First-principles data

PbSnSeTe (P6$_3$mc) (on the lattice of SnCdSeTe) was studied in rVV10, where its lowest q = 0 optical phonon frequency ν$_{opt}$ (minus sign if imaginary) equals -30.08 cm-1.
Al$_4$NP$_2$As (R3m) was studied in r2SCAN meta-GGA, where its lowest q = 0 optical phonon frequency ν$_{opt}$ (minus sign if imaginary) equals 75.52 cm-1.